{"formula": "ordered Ga₀.₂₅Al₀.₇₅As", "sg": "P4̄3m, No. 215", "case": "Ga vacancy (V_{Ga})", "xc": "r2SCAN with HSE06 band edges", "unpaired electrons (charge +3)": 0.00, "unpaired electrons (charge +1)": 0.00, "unpaired electrons (charge 0)": 3, "unpaired electrons (charge -1)": 2, "unpaired electrons (charge -2)": 1, "unpaired electrons (charge -3)": 0.00}
{"formula": "YSi₃N₅", "sg": "P2₁2₁2₁, No. 19", "case": "Y vacancy (V_{Y})", "xc": "r2SCAN with HSE06 band edges", "unpaired electrons (charge -2)": 1, "unpaired electrons (charge -3)": 0.00}
{"formula": "Pb2ZrTiO6", "sg": "R3m", "case": "interstitial Ru", "xc": "r2SCAN with HSE06 band edges", "remark": "further charges may be stable", "unpaired electrons (charge +2)": 0.00, "unpaired electrons (charge +1)": 1, "unpaired electrons (charge 0)": 0.00}
{"formula": "BaTiF6", "sg": "R-3m", "case": "interstitial F", "xc": "r2SCAN with HSE06 band edges", "unpaired electrons (charge +1)": 0.00, "unpaired electrons (charge 0)": 1, "unpaired electrons (charge -1)": 0.00}
{"formula": "BaW₂TeO₉", "sg": "P2₁, No. 4", "case": "O self-interstitial (Oᵢ)", "xc": "r2SCAN with HSE06 band edges", "remark": "further charges may be stable", "unpaired electrons (charge +3)": 1, "unpaired electrons (charge +1)": 1, "unpaired electrons (charge 0)": 0.00, "unpaired electrons (charge -2)": 0.00}
{"formula": "Rb2AgNbS4", "sg": "Fddd", "case": "Rb on Ag's site", "xc": "r2SCAN+rVV10 with HSE06 band edges", "unpaired electrons (charge +1)": 1, "unpaired electrons (charge 0)": 0.00}
{"formula": "ordered Sr₀.₂₅Ca₀.₇₅HfO₃", "sg": "Pm, No. 6", "case": "Ca-site Ce (Ce_{Ca}), Wyck. 1b, frac. coords. 0.98 0.5 0.91", "xc": "r2SCAN with HSE06 band edges", "unpaired electrons (charge +2)": 0.00, "unpaired electrons (charge +1)": 1, "unpaired electrons (charge 0)": 2}
{"formula": "HfSnO₄", "sg": "Cmmm, No. 65", "case": "Hf-site Mn (Mn_{Hf})", "xc": "r2SCAN with HSE06 band edges", "remark": "further charges may be stable", "unpaired electrons (charge 0)": 3, "unpaired electrons (charge -1)": 4, "unpaired electrons (charge -2)": 5}